With r2SCAN meta-GGA, we obtain for TaAuZn2 (space group P4/mmm) a tantalum electric field gradient (Vzz) of 20.1 ×10²¹ V/m², an EFG asymmetry (Ta) of 0.00, a modulus of the tantalum nuclear quadrupole coupling e²Qq/h of 1541 MHz, a highest nuclear quadrupole resonance frequency of tantalum of 330 MHz, a zinc electric field gradient (Vzz) of -1.91 ×10²¹ V/m² and an EFG asymmetry (Zn) of 0.00.

With HSE06 hybrid DFT, we obtain for MgCr2O(PO4)2 (space group Pnma) a highest Cr on-site moment magnitude within atom-centered spheres of 2.47 μB.

Calculations on ScHf2TiP4 (space group P2/m) with r2SCAN meta-GGA yield a 11 component of the elastic stiffness tensor in Voigt notation of 227 GPa, a 12 component of the elastic stiffness tensor in Voigt notation of 54.9 GPa, a 13 component of the elastic stiffness tensor in Voigt notation of 81.8 GPa, a 22 component of the elastic stiffness tensor in Voigt notation of 231 GPa, a 23 component of the elastic stiffness tensor in Voigt notation of 81.2 GPa and a 33 component of the elastic stiffness tensor in Voigt notation of 210 GPa.

With r2SCAN+rVV10, we obtain for K3Er2ScSe6 (space group C2/m) an electron effective mass mn* (density of states) of 1.5 m_e, a 300 K effective density of conduction-band states NC of 4.8e+19 cm⁻³, a spacing of the two lowest CBs of 0.26 eV, a mh* of 0.66 m_e, a hole density-of-states effective mass of 1.3 m_e and a Nv at room temperature of 3.7e+19 cm⁻³.

With r2SCAN meta-GGA, we obtain for BaNiRhP2 (space group I-4m2) a barium electric field gradient (Vzz) of -7.95 ×10²¹ V/m², an EFG asymmetry (Ba) of 0.00, a modulus of the barium nuclear quadrupole coupling e²Qq/h of 45.4 MHz, a highest nuclear quadrupole resonance frequency of barium of 22.7 MHz, a nickel electric field gradient (Vzz) of 1.93 ×10²¹ V/m² and an EFG asymmetry (Ni) of 0.00.

Calculations on AuTe2F (space group Cm) with r2SCAN+rVV10 yield a n(F 2p) per atom summed over filled states of 5.6 and an EF-referenced center of mass of the occupied F 2p partial DOS of -4.72 eV.

With r2SCAN meta-GGA, we obtain for Cu2Au4Ge (space group Cmmm) a CIE 1976 lightness of 85, a CIELAB a* of 1, a colour coordinate b* of 9 and a CIELAB chroma of 9.

Calculations on Ca2ZnSn (space group Fm-3m) with r2SCAN meta-GGA yield a bulk modulus B0 of 38 GPa.

Calculations on Na4Ba3P4 (space group Immm) with r2SCAN+rVV10 yield a shortest P–P distance of 2.27 Å, a nearest-neighbour Na–P distance of 2.88 Å and a nearest-neighbour Ba–P distance of 3.29 Å.

With r2SCAN+U, we obtain for Sr2VF7 (space group P21/c) a splitting between the top valence band and the next same-spin band of 0.00 eV and a depth of the opposite-spin valence-band top below the VBM of 2.80 eV.

Calculations on NiPd3Zn12 (space group P4/mmm) with r2SCAN meta-GGA yield a mean atoms-in-molecules (AIM) charge on Ni of -0.29 e, a mean atoms-in-molecules (AIM) charge on Pd of -0.64 e and a mean atoms-in-molecules (AIM) charge on Zn of 0.19 e.

With r2SCAN meta-GGA, we obtain for Y5In2Ge (space group I4/mcm) a modulus of the germanium nuclear quadrupole coupling e²Qq/h of 10.0 MHz and a highest nuclear quadrupole resonance frequency of germanium of 1.67 MHz.